Relaxed structures from a DFT study of S on Sb's site at the Sb core of the 90° Shockley partial in GaSb (F-43m)

They can include metastable forms and reference structures, such as a clean host or a free molecule. Learned potentials proposed many of the starting structures, and made any amorphous part.

The defect in the dipole's cell (Ga288SSb287, charge +1), relaxed in r2SCAN:
576
Lattice="21.2393 -21.3152 0.0118 23.7565 21.3152 -0.032 0 0 17.3492" pbc="T T T"
Ga 24.593 -17.305 0.007
Sb 24.48 -14.647 0.006
Ga 19.467 -13.755 0.005
Ga 26.947 -13.712 0.003
Sb 11.874 -11.122 0.009
Sb 19.434 -11.091 0.006
Sb 26.913 -11.07 0.005
Ga 21.943 -10.207 0.006
Sb 29.421 -7.56 0.008
Sb 21.979 -7.547 0.012
Ga 16.977 -6.652 0.001
Ga 24.485 -6.654 0.01
Ga 31.91 -6.701 0.029
Ga 9.31 -6.626 0.011
Sb 31.943 -4.062 0.031
Sb 9.219 -3.957 0.013
Sb 17.103 -3.988 0
Sb 24.603 -3.996 0.02
Ga 4.154 -3.104 0.009
Ga 19.654 -3.111 0.01
Ga 27.107 -3.093 0.013
Sb 20.009 -0.461 0.013
Sb 27.447 -0.45 0.005
Ga 1.229 0.451 0.017
Ga 22.525 0.453 0.001
Sb 30.411 3.041 0.003
Sb 22.859 3.102 0.009
Sb 15.522 3.233 0.006
Ga 33.026 3.81 0.025
Ga 25.385 4.002 0.01
Ga 18 4.053 0.007
Sb 33.092 6.533 -0.004
Sb 18.071 6.688 0.008
Sb 25.505 6.664 0.005
Ga 28.027 7.544 0.009
Ga 35.608 7.49 -0.023
Ga 20.557 7.562 0.001
Sb 13.119 10.197 -0.017
Sb 20.579 10.211 -0.003
Sb 28.067 10.21 -0.003
Ga 15.602 11.072 0.007
Ga 23.068 11.106 -0.01
Ga 30.588 11.086 0.002
Sb 15.568 13.715 0.027
Sb 23.028 13.765 -0.021
Sb 30.562 13.761 -0.013
Ga 25.522 14.655 -0.02
Sb 3.771 -0.445 0.088
Ga 8.598 0.435 0.078
Ga 34.429 -3.26 0.163
Ga 14.952 0.671 0.342
Sb 34.873 -0.674 0.553
Ga 12.661 0.661 1.344
Sb 37.523 -0.65 1.873
Sb 13.23 -3.864 2.006
Sb 11.876 3.154 2.029
Ga 13.173 -6.557 2.093
Ga 37.985 -3.248 2.131
Ga 15.858 -3.048 2.149
Sb 31.015 -0.481 2.144
Ga 42.498 0.467 2.101
Ga 36.911 3.843 2.141
Ga 7.031 4.059 2.121
Ga 14.29 4.146 2.138
Sb 36.873 6.555 2.142
Ga 9.415 7.592 2.106
Ga 21.767 14.636 2.146
Sb 21.653 17.291 2.128
Ga 24.124 18.194 2.132
Sb 23.766 20.854 2.135
Sb 18.372 -18.196 2.154
Ga 20.864 -17.295 2.168
Sb 20.739 -14.641 2.17
Sb 28.182 -14.616 2.154
Ga 15.642 -13.805 2.169
Ga 23.233 -13.755 2.171
Sb 15.643 -11.114 2.165
Sb 23.192 -11.098 2.173
Sb 30.622 -11.095 2.152
Ga 33.124 -10.284 2.166
Ga 10.622 -10.178 2.181
Ga 18.166 -10.213 2.178
Ga 25.682 -10.2 2.177
Sb 33.11 -7.66 2.172
Sb 10.637 -7.476 2.173
Sb 18.207 -7.538 2.188
Sb 25.709 -7.547 2.178
Ga 20.734 -6.661 2.183
Ga 28.203 -6.666 2.173
Sb 5.461 -3.971 2.187
Sb 20.861 -3.995 2.197
Sb 28.297 -4.012 2.179
Ga 23.386 -3.096 2.187
Ga 30.792 -3.141 2.202
Ga 7.97 -3.025 2.224
Sb 23.691 -0.442 2.194
Ga 18.906 0.443 2.217
Ga 5.081 0.459 2.24
Ga 26.224 0.463 2.16
Sb 4.592 3.105 2.165
Sb 19.153 3.101 2.181
Sb 26.624 3.107 2.181
Ga 21.651 3.996 2.181
Ga 29.195 3.972 2.183
Sb 29.29 6.642 2.175
Sb 21.769 6.655 2.173
Sb 14.349 6.76 2.173
Ga 31.844 7.47 2.181
Ga 16.846 7.566 2.171
Ga 24.269 7.556 2.173
Sb 16.849 10.202 2.172
Sb 24.31 10.219 2.164
Sb 31.873 10.175 2.163
Ga 19.333 11.084 2.164
Ga 26.816 11.112 2.163
Sb 19.291 13.732 2.152
Sb 26.793 13.778 2.153
Ga 29.305 14.674 2.16
Ga 35.587 -6.813 2.254
Sb 35.554 -4.188 2.332
Sb 16.411 -0.429 2.252
Sb 34.268 2.974 2.26
Sb 7.67 -0.359 2.411
Ga 33.489 0.412 2.538
Sb 12.673 -0.379 3.876
Ga 38.648 0.44 4.128
Ga 12.078 -2.979 4.227
Sb 41.227 -0.466 4.212
Ga 10.674 4.105 4.229
Sb 22.117 -18.202 4.336
Ga 24.596 -17.303 4.344
Sb 16.961 -14.655 4.331
Sb 24.471 -14.652 4.341
Ga 19.47 -13.763 4.337
Ga 26.951 -13.765 4.339
Sb 11.88 -11.116 4.346
Sb 19.439 -11.1 4.34
Sb 26.899 -11.117 4.341
Ga 29.383 -10.25 4.328
Ga 14.389 -10.166 4.324
Ga 21.946 -10.215 4.342
Sb 21.985 -7.554 4.346
Sb 29.376 -7.618 4.339
Sb 14.41 -7.47 4.302
Ga 31.877 -6.845 4.339
Ga 24.487 -6.655 4.346
Sb 31.87 -4.23 4.341
Sb 39.212 -4.065 4.32
Ga 4.123 -3.118 4.341
Ga 27.113 -3.106 4.348
Sb 3.752 -0.457 4.34
Sb 27.375 -0.451 4.349
Ga 29.87 0.434 4.308
Ga 1.241 0.459 4.309
Sb 15.438 3.106 4.286
Sb 38.31 3.085 4.289
Sb 8.201 3.228 4.323
Ga 17.927 3.984 4.34
Ga 25.394 4.007 4.348
Ga 40.831 3.998 4.286
Sb 18.037 6.641 4.34
Sb 10.65 6.736 4.261
Sb 25.519 6.672 4.341
Ga 20.529 7.528 4.338
Ga 35.624 7.496 4.323
Ga 13.128 7.599 4.343
Ga 28.043 7.562 4.339
Sb 13.116 10.222 4.346
Sb 20.564 10.183 4.328
Sb 28.091 10.235 4.33
Ga 23.052 11.09 4.33
Ga 30.621 11.122 4.328
Sb 23.015 13.75 4.316
Sb 30.628 13.818 4.32
Ga 18.053 14.6 4.325
Ga 25.508 14.64 4.317
Sb 25.39 17.3 4.304
Ga 20.408 18.198 4.289
Ga 16.955 -6.612 4.355
Ga 9.392 -6.509 4.351
Sb 24.608 -3.998 4.35
Sb 17.046 -3.937 4.371
Sb 9.415 -3.794 4.355
Ga 19.619 -3.089 4.363
Sb 19.98 -0.439 4.448
Ga 15.157 0.431 4.403
Ga 22.524 0.453 4.401
Sb 22.868 3.105 4.353
Sb 30.428 3.056 4.374
Ga 33.05 3.881 4.439
Sb 33.09 6.578 4.391
Ga 15.621 11.026 4.357
Sb 15.605 13.651 4.38
Ga 34.287 -3.299 4.498
Ga 8.786 0.66 4.681
Sb 33.791 -0.708 5.002
Ga 11.069 0.647 5.694
Sb 31.181 -0.663 6.319
Sb 37.693 -0.507 6.37
Ga 42.489 0.454 6.39
Sb 11.822 3.139 6.378
Ga 9.423 7.579 6.45
Sb 23.799 20.87 6.447
Sb 18.352 -18.207 6.494
Ga 20.849 -17.308 6.505
Sb 20.73 -14.65 6.511
Sb 28.18 -14.608 6.524
Ga 23.226 -13.766 6.514
Ga 15.697 -13.748 6.5
Sb 15.671 -11.075 6.49
Sb 23.184 -11.107 6.515
Sb 30.626 -11.099 6.495
Ga 10.624 -10.179 6.516
Ga 18.19 -10.198 6.507
Ga 25.674 -10.215 6.509
Ga 33.115 -10.248 6.527
Sb 25.697 -7.564 6.516
Sb 33.107 -7.623 6.534
Sb 10.636 -7.48 6.518
Sb 18.229 -7.533 6.507
Ga 20.753 -6.656 6.514
Ga 28.192 -6.703 6.513
Ga 13.169 -6.559 6.492
Sb 28.259 -4.06 6.523
Sb 5.433 -4.002 6.501
Sb 20.883 -3.996 6.517
Sb 13.219 -3.864 6.482
Ga 30.751 -3.263 6.498
Ga 37.966 -3.173 6.472
Ga 7.931 -3.05 6.502
Ga 23.411 -3.097 6.525
Sb 23.764 -0.449 6.55
Ga 4.853 0.455 6.547
Sb 4.588 3.119 6.504
Sb 19.126 3.094 6.518
Sb 26.625 3.118 6.525
Ga 14.306 4.009 6.472
Ga 21.638 3.985 6.515
Ga 29.179 3.995 6.518
Ga 37.037 3.978 6.502
Ga 7.04 4.07 6.519
Sb 21.761 6.648 6.51
Sb 36.947 6.648 6.488
Sb 14.327 6.66 6.496
Sb 29.285 6.661 6.516
Ga 16.819 7.521 6.512
Ga 24.265 7.545 6.507
Ga 31.827 7.518 6.54
Sb 16.845 10.162 6.524
Sb 24.305 10.208 6.499
Sb 31.866 10.206 6.511
Ga 19.329 11.057 6.495
Ga 26.812 11.096 6.497
Sb 19.301 13.705 6.479
Sb 26.78 13.761 6.486
Ga 21.768 14.641 6.482
Ga 29.289 14.648 6.481
Sb 21.66 17.302 6.463
Ga 24.133 18.206 6.471
Ga 35.601 -6.816 6.552
Sb 35.575 -4.191 6.592
Ga 15.812 -3.009 6.562
Sb 7.334 -0.432 6.609
Ga 18.678 0.45 6.607
Ga 26.281 0.472 6.55
Sb 34.519 3.048 6.603
Sb 16.074 -0.348 6.75
Ga 35.262 0.478 6.835
Sb 11.064 -0.412 8.207
Ga 38.907 0.426 8.509
Sb 14.445 -7.518 8.639
Sb 39.221 -4.105 8.614
Ga 11.72 -3.008 8.553
Sb 27.596 -0.455 8.65
Sb 41.392 -0.468 8.599
Ga 40.836 4.012 8.648
Ga 10.688 4.091 8.563
Sb 10.642 6.721 8.618
Ga 18.061 14.57 8.64
Sb 25.41 17.319 8.644
Ga 20.413 18.182 8.632
Sb 22.113 -18.204 8.677
Ga 24.591 -17.305 8.682
Sb 16.967 -14.641 8.675
Sb 24.48 -14.646 8.683
Ga 19.475 -13.75 8.683
Ga 26.948 -13.711 8.68
Sb 11.882 -11.108 8.688
Sb 19.441 -11.085 8.683
Sb 26.916 -11.068 8.682
Ga 14.402 -10.2 8.664
Ga 21.95 -10.202 8.685
Ga 29.41 -10.198 8.664
Sb 29.429 -7.553 8.682
Sb 21.988 -7.54 8.69
Ga 31.923 -6.691 8.699
Ga 9.309 -6.625 8.686
Ga 16.983 -6.646 8.679
Ga 24.497 -6.648 8.69
Sb 9.217 -3.956 8.689
Sb 17.11 -3.982 8.678
Sb 24.624 -3.986 8.697
Sb 31.973 -4.043 8.706
Ga 4.153 -3.104 8.684
Ga 19.662 -3.106 8.691
Ga 27.14 -3.093 8.698
Sb 20.028 -0.457 8.699
Ga 30.198 0.439 8.652
Ga 1.225 0.451 8.694
Ga 22.552 0.451 8.703
Sb 8.264 3.115 8.659
Sb 22.862 3.103 8.688
Sb 30.483 3.085 8.662
Sb 38.344 3.051 8.656
Sb 15.519 3.233 8.682
Ga 33.096 3.855 8.75
Ga 25.388 4.003 8.693
Ga 17.997 4.057 8.685
Sb 33.108 6.565 8.696
Sb 18.068 6.691 8.685
Sb 25.506 6.664 8.683
Ga 28.029 7.54 8.686
Ga 35.627 7.508 8.66
Ga 13.128 7.568 8.66
Ga 20.554 7.565 8.676
Sb 13.117 10.2 8.673
Sb 20.578 10.214 8.671
Sb 28.068 10.208 8.673
Ga 15.612 11.04 8.691
Ga 23.066 11.109 8.665
Ga 30.585 11.091 8.677
Sb 15.591 13.673 8.715
Sb 23.027 13.767 8.654
Sb 30.56 13.765 8.662
Ga 25.52 14.658 8.655
Ga 34.486 -3.286 8.802
Sb 3.769 -0.445 8.764
Ga 8.594 0.435 8.753
Ga 14.947 0.672 9.019
Sb 35.023 -0.706 9.223
Ga 12.656 0.662 10.019
Sb 37.629 -0.669 10.537
Sb 13.23 -3.863 10.681
Sb 11.873 3.154 10.705
Sb 18.38 -18.196 10.838
Ga 20.87 -17.292 10.847
Sb 20.744 -14.638 10.848
Sb 28.184 -14.609 10.832
Ga 15.649 -13.805 10.845
Ga 23.237 -13.75 10.849
Sb 15.648 -11.113 10.841
Sb 30.624 -11.08 10.833
Sb 10.637 -7.473 10.85
Ga 13.174 -6.555 10.769
Ga 38.023 -3.276 10.798
Ga 15.858 -3.047 10.823
Ga 42.507 0.468 10.797
Sb 4.592 3.108 10.841
Sb 26.648 3.102 10.849
Ga 36.929 3.836 10.828
Ga 7.031 4.064 10.797
Ga 14.288 4.146 10.814
Sb 29.3 6.632 10.846
Sb 36.882 6.55 10.819
Sb 21.767 6.658 10.847
Ga 9.415 7.603 10.784
Ga 24.267 7.559 10.848
Sb 24.309 10.222 10.838
Sb 31.87 10.192 10.841
Ga 19.334 11.085 10.84
Ga 26.815 11.113 10.837
Sb 19.293 13.732 10.829
Sb 26.791 13.779 10.828
Ga 21.768 14.636 10.824
Ga 29.302 14.677 10.835
Sb 21.654 17.291 10.807
Ga 24.124 18.195 10.811
Sb 23.773 20.856 10.821
Sb 23.2 -11.092 10.85
Ga 33.119 -10.252 10.852
Ga 10.624 -10.174 10.86
Ga 18.17 -10.209 10.854
Ga 25.69 -10.19 10.854
Sb 33.106 -7.62 10.866
Sb 18.214 -7.534 10.864
Sb 25.725 -7.537 10.857
Ga 35.597 -6.826 10.919
Ga 20.743 -6.655 10.86
Ga 28.22 -6.652 10.853
Sb 5.458 -3.969 10.862
Sb 20.879 -3.989 10.873
Sb 28.324 -3.999 10.868
Ga 23.412 -3.09 10.868
Ga 30.823 -3.134 10.886
Ga 7.968 -3.024 10.9
Sb 31.155 -0.491 10.937
Sb 16.408 -0.428 10.925
Sb 23.782 -0.442 10.867
Ga 18.901 0.446 10.889
Ga 26.362 0.446 10.852
Ga 5.077 0.461 10.918
Sb 19.152 3.104 10.855
Ga 21.649 4 10.855
Ga 29.216 3.952 10.865
Sb 14.349 6.759 10.851
Ga 31.842 7.495 10.863
Ga 16.847 7.562 10.854
Sb 16.853 10.197 10.862
Sb 35.591 -4.203 10.984
Sb 34.306 2.926 10.973
Sb 7.667 -0.358 11.087
Ga 33.666 0.3 11.231
Sb 12.669 -0.379 12.549
Ga 38.628 0.417 12.842
Ga 12.076 -2.979 12.901
Sb 41.219 -0.467 12.901
Ga 10.674 4.109 12.904
Sb 10.652 6.741 12.936
Sb 22.125 -18.196 13.015
Ga 24.603 -17.292 13.021
Sb 16.959 -14.661 13.009
Sb 24.482 -14.638 13.017
Ga 19.469 -13.762 13.014
Ga 26.963 -13.739 13.015
Sb 11.882 -11.121 13.021
Sb 19.442 -11.099 13.016
Sb 26.922 -11.085 13.018
Ga 14.389 -10.168 12.999
Ga 21.95 -10.21 13.018
Ga 29.407 -10.193 13.006
Sb 14.411 -7.472 12.976
Sb 21.996 -7.549 13.021
Sb 29.426 -7.549 13.022
Ga 31.919 -6.693 13.032
Ga 16.955 -6.612 13.029
Ga 24.5 -6.644 13.024
Ga 9.391 -6.508 13.026
Sb 39.217 -4.074 13.006
Sb 24.637 -3.988 13.03
Sb 17.048 -3.937 13.042
Sb 9.414 -3.793 13.029
Ga 4.12 -3.117 13.018
Ga 19.622 -3.087 13.032
Ga 27.148 -3.087 13.047
Sb 3.752 -0.455 13.021
Ga 1.242 0.463 12.995
Ga 22.541 0.45 13.047
Sb 15.439 3.104 12.959
Sb 22.873 3.104 13.019
Sb 38.315 3.065 12.973
Sb 8.201 3.23 12.998
Ga 17.926 3.984 13.016
Ga 25.402 4.001 13.017
Ga 40.831 3.994 12.968
Sb 18.038 6.64 13.02
Sb 25.52 6.668 13.009
Ga 20.529 7.531 13.013
Ga 35.625 7.49 12.997
Ga 13.127 7.606 13.017
Ga 28.044 7.556 13.007
Sb 13.116 10.23 13.02
Sb 20.564 10.186 13.005
Sb 28.091 10.231 13
Ga 15.618 11.042 13.039
Ga 23.052 11.091 13.006
Ga 30.616 11.131 13.004
Sb 23.015 13.751 12.995
Sb 30.625 13.825 12.995
Ga 18.055 14.596 13.003
Ga 25.507 14.641 12.993
Sb 25.387 17.301 12.983
Ga 20.409 18.199 12.97
Sb 31.936 -4.049 13.074
Ga 34.386 -3.127 13.097
S 34.624 -0.775 13.095
Sb 19.99 -0.439 13.107
Sb 27.517 -0.447 13.059
Ga 15.153 0.431 13.074
Sb 30.435 3.05 13.061
Ga 33.025 3.89 13.092
Sb 33.091 6.584 13.055
Sb 15.598 13.67 13.067
Ga 30.08 0.389 13.202
Ga 8.786 0.662 13.355
Ga 11.069 0.649 14.368
Sb 37.616 -0.525 15.069
Ga 42.475 0.451 15.079
Sb 11.823 3.14 15.051
Ga 14.308 4.008 15.144
Ga 9.426 7.589 15.122
Sb 21.655 17.303 15.146
Ga 24.128 18.207 15.15
Sb 23.789 20.87 15.129
Sb 18.354 -18.207 15.173
Ga 20.851 -17.305 15.182
Sb 20.734 -14.646 15.186
Sb 28.184 -14.602 15.197
Ga 15.67 -13.779 15.174
Ga 23.23 -13.757 15.188
Sb 15.657 -11.098 15.163
Sb 23.194 -11.096 15.189
Sb 30.63 -11.086 15.167
Ga 10.622 -10.181 15.188
Ga 18.178 -10.211 15.18
Ga 25.685 -10.191 15.183
Ga 33.117 -10.227 15.194
Sb 33.103 -7.597 15.205
Sb 10.635 -7.482 15.191
Sb 18.222 -7.543 15.179
Sb 25.723 -7.537 15.192
Ga 20.747 -6.662 15.185
Ga 35.575 -6.735 15.214
Ga 13.168 -6.561 15.164
Ga 28.219 -6.646 15.193
Sb 5.433 -4.002 15.177
Sb 20.879 -4.001 15.186
Sb 28.33 -3.999 15.215
Sb 13.218 -3.866 15.154
Ga 37.975 -3.168 15.158
Ga 7.932 -3.05 15.177
Ga 23.406 -3.101 15.191
Ga 15.811 -3.011 15.233
Ga 30.796 -3.026 15.231
Sb 23.75 -0.452 15.201
Ga 4.858 0.458 15.223
Ga 26.262 0.464 15.19
Sb 34.439 2.942 15.21
Sb 4.592 3.122 15.18
Sb 19.128 3.091 15.188
Sb 26.622 3.112 15.194
Ga 36.977 3.904 15.166
Ga 21.641 3.983 15.182
Ga 29.176 4 15.2
Ga 7.043 4.076 15.194
Sb 21.763 6.647 15.181
Sb 36.916 6.594 15.163
Sb 14.33 6.659 15.165
Sb 29.28 6.664 15.187
Ga 16.819 7.527 15.188
Ga 24.267 7.542 15.178
Ga 31.821 7.519 15.204
Sb 16.843 10.171 15.203
Sb 24.306 10.206 15.172
Sb 31.863 10.206 15.181
Ga 19.329 11.06 15.173
Ga 26.813 11.093 15.169
Sb 19.298 13.708 15.161
Sb 26.781 13.759 15.159
Ga 21.765 14.642 15.16
Ga 29.289 14.648 15.158
Sb 35.548 -4.091 15.264
Sb 31.504 -0.489 15.263
Sb 7.338 -0.432 15.285
Ga 35.032 0.299 15.259
Ga 18.677 0.448 15.266
Sb 16.073 -0.349 15.418
Sb 11.068 -0.411 16.881
Ga 11.722 -3.008 17.227
Ga 29.996 0.39 17.219
Ga 38.837 0.416 17.198
Ga 10.691 4.091 17.236
Sb 16.957 -14.647 17.348
Ga 14.394 -10.209 17.335
Ga 29.405 -10.203 17.337
Sb 14.44 -7.526 17.311
Sb 39.204 -4.099 17.308
Sb 41.34 -0.469 17.272
Sb 38.322 3.045 17.326
Sb 8.267 3.115 17.332
Ga 40.819 4.008 17.316
Sb 10.644 6.721 17.288
Ga 13.131 7.566 17.327
Ga 18.052 14.577 17.32
Sb 25.412 17.316 17.317
Ga 20.398 18.185 17.313
Sb 22.115 -18.204 17.351
